Simulation summary

| Compound | Symmetry | Case | Functional | Remark | Axial ⁹¹Zr hyperfine coupling b (A∥ = a + 2b) [MHz] |
|---|---|---|---|---|---|
| monoclinic ZrO2 | P21/c | vanadium (V, which isn't a vacancy) on Zr's site, charge -2, spin 3/2, about C1 symmetry, nucleus: Zr with 7 O at 2.03 to 2.28 Å, 3.14 Å from the atom with the most spin | PBEsol on HSE06 geometries | hardly checked against measurements for such a metal; the isotropic part lacks core polarization | -0.23 |
| HfZrO<sub>4</sub> | Pc | Y–H complex (Y<sub>Hf</sub>–H<sub>i</sub>), polar orthorhombic phase, Hf and Zr in alternate (001) planes, charge -1, spin 1/2, about C1 symmetry, nucleus: Zr with 7 O at 2.03 to 2.30 Å, 3.55 Å from the atom with the most spin | DD-PBE0 on HSE06 geometries | hardly checked against measurements for such a metal; this charge is never the stable one; the orbital term is left out, and may be large; the isotropic part lacks core polarization | -0.72 |
| ZrSiO4 | I41/amd | vacancy of O next to a vacancy of O, charge -3, spin 1/2, about C1 symmetry, nucleus: Zr with 6 O at 2.20 to 2.68 Å and 1 Zr at 3.09 Å, with the most spin | r²SCAN on HSE06 geometries | hardly checked against measurements for such a metal; the orbital term is left out, and may be large; the isotropic part lacks core polarization; in a test radical the isotropic part was over 25% off the all-electron value | 12.6 |